DFT results

We ran rev-vdW-DF2 on an ultrathin sheet of rhombohedral chromium trichloride (layer count 1) and found that its magnetic moment is 0.75 μB per atom.
When the (001) surface of NiWO4 (P21/c) (5.0 Å film) is calculated with DFT-PBEsol, the magnetic moment is 0.33 μB per atom.
We ran DFT-r2SCAN on the (010) surface of FeRhS4 (P21/c) (11.0 Å film) and found that its magnetic moment is 0.17 μB per atom.
We ran DFT-PBEsol on TbZrSb (I4/mmm) and found that its magnetic moment is 2.06 μB per atom.
When a (100)-oriented RuMnCaSi2 surface (I-4m2, #119) (6.0 Å thick layer) is calculated with BEEF-vdW, the magnetic moment is 0.64 μB per atom.
When iron(II) carbodiimide (FeCN2) (P6_3/mmc, #194) is calculated with DFT-r2SCAN (remark: not the ground state), the magnetic moment is 1.00 μB per atom.
We ran DFT-HSE06 on a (11-20)-oriented Al3Cu2Co surface (P3m1, #156) (5.4 Å thick layer) and found that its magnetic moment is 0.26 μB per atom.
When a (10-10)-oriented GaCuMn surface (P-62m, #189) (14.1 Å thick layer) is calculated with DFT-r2SCAN, the magnetic moment is 1.28 μB per atom.
We ran HISS on a (010)-oriented CoFeSi surface (Pnma, #62) (7.4 Å thick layer) and found that its magnetic moment is 1.42 μB per atom.
When Mn2YSi2 (I4/mmm, #139) is calculated with DFT-PBEsol, the magnetic moment is 0.68 μB per atom.
We ran PBEsol+SOC on Fe2Pr2O3Se2 (I4/mmm, #139) and found that its magnetic moment is 1.16 μB per atom.
We ran r2SCAN+rVV10 on the (101) surface of Co3Pt2Al (P4/mmm) (10.4 Å film) and found that its magnetic moment is 1.00 μB per atom.
We ran DFT-r2SCAN on the (001) surface of CrCo2 (Cmcm) (5.9 Å film) (remark: doubtful) and found that its magnetic moment is 1.51 μB per atom.
We ran DFT-PBEsol on a slab model of the (001) surface of BiMnSe2Br (film thickness ~13 Å) (remark: not the ground state) and found that its magnetic moment is 0.99 μB per atom.
We ran AM05 on Ir5Mn (P2/m, #10) and found that its magnetic moment is 0.32 μB per atom.
When a slab model of the (0001) surface of Ag2Pt3 (ca. 12 Å thick, outermost platinum exchanged for ruthenium) is calculated with DFT-PBEsol, the magnetic moment is 0.43 μB per atom.